Calculated properties

We ran r²SCAN on Be on Nb's site in NbAl3 (space group I4/mmm) (remark: not checked against measurements) and found that its heat of solution of beryllium (references: bulk Be and bulk Nb) is 3.92 eV. We ran r2SCAN on HSE06 geometries on a substitutional hafnium impurity at the aluminum site complexed with a substitutional yttrium impurity at the aluminum site in wurtzite aluminum nitride (charge 0, spin 1/2, about C1 symmetry, nucleus: Al with 4 N at 1.85 to 1.92 Å, 3.07 Å from the atom with the most spin) and found that its ²⁷Al nuclear quadrupole coupling constant (NQCC) is 3.79 MHz and its Voronoi spin population of the atom is 0.099 electrons. We ran rev-vdW-DF2 with HSE06 band edges on a substitutional yttrium impurity at the cadmium site in cubic ordered Mg0.75Cd0.25Te (space group P-43m) (an ordered alloy, with the pure elements as reservoirs) (remark: not checked against measurements) and found that its defect formation energy E^f for a mid-gap Fermi level is -1.40 eV and its q minimizing the formation energy E_f(q) at EF = Eg/2 above the VBM is 1 e. When the etch step H(g) → H (on the site's own Si), with the surface's Si-Si parted (the first reaction of H• near the Si-Si back bond of (*Si)(*SiF)SiF2; once the site has reacted with 1 F2) on Si(110), with one F on each top Si atom (1.25 nm² cell) is calculated with r2SCAN+rVV10, the equilibrium length of the product's new Si-H bond is 1.47 Å. When Mo interstitial in a-Ta3N5 (charge 0, mean over cells' lowest sites) is calculated with DD-PBE0 on r2SCAN geometries (remark: not checked against measurements; a learned potential made the glass; charge or spin leaves the guest in some cells), the solution energy relative to a free Mo atom is -6.29 eV. When the aqueous cleavage of the Si-O bond of Si(OH)3-OPO(OH)2 (a cluster model of phosphosilicate glass) by HF with H3PO4 (3 further explicit waters, etchant at 1 mol/L, its parts already together, associative path) is calculated with ωB97M-V/C-PCM//B3LYP-D4 (remark: this method missed its lab check; the change with temperature is unreliable), the log10 of the reaction rate per bond in 1/s from the Eyring equation at 80 °C with the preassociated etchant complex at 1 M is 3.2 and the log10 of the reaction rate per bond in 1/s from the Eyring equation at 160 °C with the preassociated etchant complex at 1 M is 2.7. When the reaction SiHCl(g) + H* → SiH2Cl* (insertion in a surface bond) at a surface Si atom on H-terminated 2×1 surface of 3C-SiC(001) (1.52 nm² cell) is calculated with rev-vdW-DF2//r2SCAN+rVV10 (remark: not checked against measurements), the activation energy from the adsorbed state is 0.17 eV, the ETS relative to separated reactants is -0.48 eV and the activation energy for the back reaction is 1.48 eV. When GaN (wurtzite), Zn content 12.5% and Ge content 12.5% of cation sites (stress-free, one quasi-random Ga36Zn6Ge6N48 cell, single domain) is calculated with HSE (remark: not checked against measurements), the piezoelectric stress constant e33 is 0.69 C/m², the piezoelectric stress constant e31 is -0.40 C/m², the piezoelectric stress constant e15 is -0.28 C/m² and the piezoelectric stress constant e31,f of a clamped thin film is -0.57 C/m². We ran r²SCAN on an O atom (bonded to 1 In and 3 Zn; 3.00 Å from the defect) at an O vacancy (charge +2; the missing O was bonded to 2 In and 2 Zn; nearest metals Zn at 2.2 Å, Zn at 2.7 Å, In at 2.8 Å, In at 3.0 Å and Zn at 3.1 Å) in amorphous In-Zn oxide (In:Zn = 1:2) (remark: such values missed their lab check; a learned potential made the glass) and found that its nuclear quadrupole coupling constant C_Q of ¹⁷O is -3.52 MHz and its EFG tensor asymmetry is 0.50. When the reaction hfac* + H2O* → Hhfac* + OH* on Rh(100) (Hhfac: hexafluoroacetylacetone (enol), hfac: hexafluoroacetylacetonate) is calculated with rev-vdW-DF2 (remark: not checked against measurements), the ΔEr (each adsorbed species calculated separately) is -0.32 eV. We ran HSE06 on r2SCAN geometries on an O atom (bonded to 1 In, 1 Ga and 2 Zn at 1.87 to 2.12 Å) in amorphous In-Ga-Zn oxide (In:Ga:Zn = 3:1:1) (defect-free, quenched sample 5) (remark: such values missed their lab check; a learned potential made the glass) and found that its nuclear quadrupole coupling constant C_Q of ¹⁷O is -2.13 MHz. We ran r2SCAN+rVV10 on C2H2 adsorbed at the bare (-111) face of monoclinic HfO2 (coverage 0.76 per nm², intact) and found that its shortest C-Hf bond length between adsorbate and surface is 2.28 Å, its shortest C-O bond length between adsorbate and surface is 1.41 Å, its largest change in C-C bond length on adsorption is 0.137 Å and its largest change in C-H bond length on adsorption is 0.031 Å. We ran HSE on an O atom (bonded to 3 Al at 1.75 to 1.89 Å; 2.7 Å from the defect's centre; 2.6 Å into the amorphous Al2O3 from the interface) at an O vacancy with 2 N in place of 2 O beside it (charge +2; 0.6 Å into the amorphous Al2O3 from the interface) in a stack of amorphous Al2O3 on amorphous InGaZnO4 (remark: one small model of the interface; includes a wider rearrangement of the stack; an unsure alignment; atoms move off their sites) and found that its IAO atomic charge of oxygen in the electronic ground state is -0.88 e. When cubic trimolybdenum silicide (space group Pm-3n) (Cr3Si-type structure, in tension along [100], other stresses relaxed) is calculated with r²SCAN, the transverse strain ε_[010] under an applied tensile strain of 15% is -2.8 % and the transverse strain ε_[010] under an applied tensile strain of 17.5% is -3.2 %. We ran optB88-vdW//rev-vdW-DF2 on the elementary step CoCl2* → CoCl* + Cl* on CoSi(100) (Co/Si termination, N(CH3)2 precoverage 3.4 nm⁻²) (1.17 nm² cell) (remark: this method puts whole depositions too far uphill) and found that its ΔEr (each adsorbed species calculated separately) is -0.68 eV. We ran rev-vdW-DF2 on the band of the Si-O stretch of OH bonded to Si (the lower in wavenumber of 2 such; one mode per cell) at the reacting site after the step Mg-O-H* + Hf(NMe2)4 → Mg-O-Hf(NMe2)3* + HNMe2 (earlier: MgCp2 binds at O-H and loses Cp as CpH, then H2O replaces the grafted group's Cp with OH, releasing CpH) on hydroxylated α-cristobalite SiO2(101) (single silanols, 4.9 OH/nm²) (1.6 nm² cell) (remark: not checked against measurements; the product may have lower forms) and found that its IR intensity per cell from the dynamic dipole normal to the surface is 56 km/mol. When iodine trapped by the nitrogen vacancy in tetragonal dititanium nitride (space group P42/mnm) is calculated with r2SCAN+rVV10 on rescaled r2SCAN geometries (remark: not checked against measurements; the lowest interstitial has a host atom off its site, which may take a high barrier to reach; in the undisturbed crystal it would dissolve less, bind to vacancies more strongly and perhaps move faster; the small cell strains the interstitial, raising its energy), the log₁₀ cv for 50% I trapping at 100 °C (cv in vacancies per host atom) is -16.8, the log₁₀ cv for 50% I trapping at 400 °C (cv in vacancies per host atom) is -9.5 and the log₁₀ cv for 50% I trapping at 800 °C (cv in vacancies per host atom) is -6.1. We ran ωB97X-D3(BJ) on the reactant complex of the gas-phase ligand exchange TaH3Cp2 + Zn(C2H5)2 → TaH2(C2H5)Cp2 + ZnH(C2H5) (singlet) and found that its entropy relative to the separated reactants at 298 K and 1 bar is -191.3 J/(mol K), its tantalum–zinc interatomic distance for the additional bond joining the reactants is 3.09 Å, its bond order (Mayer) of the additional Ta···Zn bonding interaction between the reactants is 0.23, its hydrogen–zinc interatomic distance for the additional bond joining the reactants is 1.94 Å, its bond order (Mayer) of the additional H···Zn bonding interaction between the reactants is 0.22 and its sum of Hirshfeld charges on the atoms of the first reactant is 0.28 e. When In on Ga's site next to Mg on Ga's site in β-Ga2O3 (space group C2/m) (charge 0, spin 1/2, on the Ga site with 6 O at a mean 2.00 Å and the Ga site with 6 O at a mean 2.00 Å, about C1 symmetry, nucleus: In with 6 O at 2.08 to 2.20 Å, part of the defect, 4.8 Å from the atom with the most spin) is calculated with HSE (remark: the isotropic part lacks core polarization), the A(¹¹⁵In) principal value (smallest in magnitude) is -5.66 MHz, the intermediate-magnitude principal value of the ¹¹⁵In hyperfine tensor is -6.80 MHz and the largest-magnitude principal component of the indium-115 hyperfine interaction is -6.91 MHz. When gaseous PH2(NHtBu) (name: (tert-butylamino)phosphine) is calculated with G0W0@ωB97X-D3(BJ)//ωB97X-D3(BJ), the IE of occupied level 1, numbered from the top with degenerate levels merged is 9.2 eV, the IE of occupied level 2, numbered from the top with degenerate levels merged is 9.5 eV, the IE of occupied level 3, numbered from the top with degenerate levels merged is 11.9 eV, the IE of occupied level 4, numbered from the top with degenerate levels merged is 12.3 eV, the IE of occupied level 5, numbered from the top with degenerate levels merged is 13.1 eV and the IE of occupied level 6, numbered from the top with degenerate levels merged is 13.3 eV. We ran r²SCAN on an In atom (bonded to 5 O at 2.06 to 2.23 Å) in amorphous In2O3 (defect-free, quenched sample 5) (remark: such values missed their lab check, which had only other elements; a learned potential made the glass) and found that its C_Q (e²qQ/h) of ¹¹⁵In is -255 MHz and its EFG tensor asymmetry is 0.84. When a substitutional silicon impurity at the gallium site complexed with a gallium monovacancy in cubic gallium(III) phosphide (charge +1, spin 3/2, about Cs symmetry, nucleus: P with 4 Ga at 2.36 to 2.37 Å, 6.7 Å from the atom with the most spin, mean of 2 alike) is calculated with DD-PBE0 on HSE06 geometries (remark: the ground state is unsure), the Voronoi spin population of the atom is 0.048 electrons. We ran r²SCAN on an O atom (bonded to 4 In; 3.64 Å from the defect) at interstitial H (charge -1; as H on metal; nearest metals In at 1.9 Å, In at 2.0 Å, In at 2.3 Å, Ga at 3.2 Å and In at 3.3 Å) in amorphous In-Ga-O with In:Ga = 2:1 (remark: such values missed their lab check; a learned potential made the glass; usually not the lowest form at this charge) and found that its nuclear quadrupole coupling constant C_Q of ¹⁷O is -1.70 MHz and its EFG tensor asymmetry is 0.44. When an In atom (bonded to 5 O; 3.38 Å from the defect) at an O vacancy holding one H (charge -1; as H on metal; the missing O was bonded to 2 In and 2 Ga; nearest metals Ga at 2.3 Å, In at 2.3 Å, Ga at 2.5 Å, In at 2.7 Å and Ga at 2.8 Å) in amorphous In-Ga oxide (In:Ga = 1:1) is calculated with LAK on r2SCAN geometries (remark: such values missed their lab check, which had only other elements; a learned potential made the glass; it may ionize in a larger cell; metals trap two of the electrons, and in HSE06 such forms are almost never as stable as charge +1), the C_Q (e²qQ/h) of ¹¹⁵In is 117 MHz. We ran PBEsol on rescaled r2SCAN geometries on an isolated 0.89 nm thick (001) slab of orthorhombic Cu3Al (space group Pmmn) (with the a axis shorter than b, 8 atomic layers, both faces Al/Cu-terminated and cut 0.77 Å above the next Cu layer, 300 K, current along [010]) (remark: not checked against measurements) and found that its ballistic conductance per unit width G/W is 9.62 G₀/nm, its ballistic conductance per unit cross-sectional area is 0.835 ×10¹⁵ S/m², its (G_bal/A)/(G_bal/A)_bulk is 0.869 and its electrical conductivity normalized to the bulk value for the same constant relaxation time is 0.841. When hexagonal zinc(II) sulfide (space group P63mc) (wurtzite structure, in tension along [2-1-10], other stresses relaxed) is calculated with GGA-PBEsol (remark: the same calculation in r2SCAN missed its lab check), the ideal tensile strength σ_ideal at the first Cauchy stress maximum is 11.5 GPa. We ran PBEsol on r2SCAN geometries on Pt interstitial in a-Ta40W35Si25 (relaxed from the largest voids, mean over sites) (remark: the same calculation in r2SCAN missed its lab check; a learned potential made the glass; the glass settled further at some sites; single hops understate the barrier to diffusion) and found that its lowest barrier for a single hop is 1.36 eV and its solution energy at the easiest hop's saddle against bulk Pt is 0.99 eV. When NH3* → NH2* + H* on Ru(0001) at a MeCp precoverage of 1.9 nm⁻² (1.59 nm² cell) is calculated with harmonic transition-state theory on r2SCAN+rVV10//rev-vdW-DF2 (remark: the same calculation in rev-vdW-DF2 missed its lab check on clean surfaces' barriers), the base-10 logarithm of the forward reaction rate constant in s⁻¹ at 200 °C is 3.5, the base-10 logarithm of the forward reaction rate constant in s⁻¹ at 300 °C is 5.1, the base-10 logarithm of the forward reaction rate constant in s⁻¹ at 400 °C is 6.3 and the log10 of the reverse rate coefficient in s⁻¹ per surface site at 300 °C, for unit coverages of the reacting species is 0.9. When scission of Mo(C6H6)2* into Mo(C6H6)* and C6H6* on Si-terminated MoSi2 (112) in its tetragonal form, precovered with 6.1 Cl atoms per nm² (1.65 nm² cell) is calculated with harmonic transition-state theory on RPBE//rev-vdW-DF2 (remark: the barrier may be too high, as the path starts above the reactants' lowest state; the surface itself rearranges; the layer rearranges into a higher form than its reference, and a lower one may exist; the search may have missed a lower arrangement of the layer; may include a further rebuilding of the surface; only an estimate, as no saddle converged; may be too fast, as any rise to the separated fragments isn't counted), the log10(sr) at 300 °C, with sr the reactive sticking coefficient without blocking by the layer is -35.1. When a regular Si-O bond near the interface of HfO2/nitrided SiO2 on Si(001) (1.4 Å into the amorphous SiO2 from interface 2, the first interface of SiO2 with HfO2, total charge 0, reaction: among the atoms of Si-O + a free H atom, a step that breaks Hf-O and Hf-O and forms Hf-O, Hf-O, Hf-O and O-H) is calculated with r²SCAN (remark: one path at one site in one model; a more direct path may be much lower; the path may cross electronic states; may include a change elsewhere in the stack; not checked against measurements), the ETS relative to the isolated neutral site and a free H atom is 0.94 eV. We ran one-shot HSE06 on r2SCAN+rVV10 orbitals and geometries on an unsupported (100) film of bct (P42/mnm) ZnO, 6 cation layers thick (indexed on a 5.5 × 5.5 × 3.3 Å cell, 2×1 cell, with 2 HF taken up on each face per 36 Å² cell) (remark: not checked against measurements) and found that its specific surface energy (mean of both faces, relative to the crystal and free HF at 0 K) is -0.3 J/m2, its total energy minus the energies of bulk wurtzite (B4, P63mc) and isolated HF at 0 K is -11.7 meV per cation, its bulk energy of the source polymorph relative to wurtzite (P63mc) is 50.7 meV per cation and its adsorption energy per HF relative to the bare film (negative if favorable) is -1.122 eV. We ran r²SCAN on an O atom (bonded to 3 In and 1 Zn; 3.20 Å from the defect) at an O vacancy (charge 0; the missing O was bonded to 3 In; nearest metals In at 1.8 Å, In at 1.9 Å, In at 2.4 Å, Zn at 3.0 Å and In at 3.8 Å) in amorphous In-Zn-O with In:Zn = 5:1 (remark: not checked against measurements; a learned potential made the glass; with the core hole its sign may differ) and found that its initial-state O 1s core-level shift (CLS) from the mean O binding energy in the defect-free film is -0.10 eV and its O 1s binding energy shift in the initial-state approximation, relative to the same atom without the defect is 0.01 eV.